Calculated properties

BaGa3Al4 in P4/mmm, neutral H interstitial defect, 32-atom supercell, referenced to the pure elements / PET-OMat-S (machine-learned potential) / formation energy: 0.60 eV
Pb3SnS4 in Amm2, neutral Sn antisite on the S site (next to 3 Pb and 2 Sn), 24-atom supercell, referenced to the pure elements / rev-vdW-DF2 (remark: doubtful) / formation energy: 2.83 eV
LaIr2CoAl4 in R-3m, neutral Al vacancy (4-fold site), 32-atom cell, from the pure elements / GGA-PBEsol / formation energy: 2.59 eV
SrZnSb2 in P4/nmm, neutral Sb antisite on the Zn site, 32-atom supercell, referenced to the pure elements / HSE (remark: doubtful: it includes the strain energy of another functional's geometry) / formation energy: 2.47 eV
Ti4Ir3 in P63/m, neutral C interstitial defect, Ti-rich limit, 28-atom supercell / LDA (remark: doubtful: it includes the strain energy of another functional's geometry) / formation energy: -1.35 eV
Ni6In2SnSb in Pmm2, neutral In vacancy (site 1 of 2), 30-atom cell, from the pure elements / OFR2 (remark: doubtful: it includes the strain energy of another functional's geometry) / formation energy: 2.98 eV
VMo in Fd-3m, neutral Mo vacancy, V-rich limit, 32-atom supercell / GGA-PBEsol / formation energy: 3.64 eV
Mo6PtAg in Pm-3, neutral Ag antisite on the Pt site, 32-atom supercell, referenced to the pure elements / GGA-PBEsol / formation energy: 1.95 eV